Crystal, Symmetry, Case, Theory, Remark, Result
HfZrO4, P-4m2, -, DFT-r2SCAN, -, cell length a 3.582 Å; lattice parameter c 5.200 Å; ρ 8.306 g/cm3; average nearest-neighbor distance 2.064 Å; shortest Zr nearest-neighbour distance 2.070 Å; d_max from Zr to its first coordination shell 2.070 Å
Rb3AuBr2, "Immm, orthorhombic", -, DFT-PBEsol, -, formation energy per atom -1.25 eV atom⁻¹
Al2BP3, P3m1, "+3% uniaxial strain along [0001], other dimensions held", GW (G0W0 from HSE06), -, theoretical minimum vertical band gap 2.465 eV
PbGe3, R-3m, -, DFT-HSE06, -, cell volume per atom 27.2 Å³/atom
GaAl2BN4, I-42m, -1% biaxial strain in the (001) plane, DFT-HSE06, -, theoretical Eg 4.44 eV
Ba2SrIn2O6, C2/m, -, DFT-HSE06, -, theoretical Eg 3.09 eV
Au3Cu5, Cmmm, -2.4% biaxial strain in the (001) plane, EAM (force field), -, lowest ω_opt(Γ) (< 0 if imaginary) 52.63 cm^-1
LiCu6Ge, "P-6m2, hexagonal", -, DFT-PBEsol, -, lowest ω_opt(Γ) (< 0 if imaginary) 101.7 cm^-1; phonon-induced electrical resistivity parallel to the basal plane at 300 K 10.34 μΩ cm; phonon-limited electrical resistivity ρc at 300 K 6.229 μΩ cm; dimensionless electron–phonon coupling λel-ph 0.292; mean free path of electrons at 300 K 14.30 nm
Ga4BSb5, I-4, -, DFT-r2SCAN, -, hole conductivity effective mass (directional harmonic mean) 0.093 m_0
LaLuNb2O8, "I-4, tetragonal", -, DFT-HSE06, -, cell volume per atom 13.0 Å³/atom
SnSiGe4N8, Pm, -, r2SCAN+D3(BJ)-ATM, -, electron band mass 0.27 m_0
Ge4Si3C, "Pm, monoclinic", biaxially strained by -2.4% in the (100) plane, DFT-r2SCAN, -, d_max from Si to its first coordination shell 2.459 Å; out-of-plane strain normal to (100) 1.023 %
In3AlAs2Sb2, "Pmm2, orthorhombic", -, DFT-r2SCAN, -, cell volume per atom 30.2 Å³/atom
In2Al2AsSb3, Pmm2, -, DFT-r2SCAN, doubtful, electron band mass 0.07 m_0
Au2InSn3, "P-4m2, tetragonal", -, DFT-r2SCAN, -, ρ(300 K) 21.2 μΩ cm
AgTlGeBr6, P312, -, DFT-PBEsol, -, cell volume per atom 31.7 Å³/atom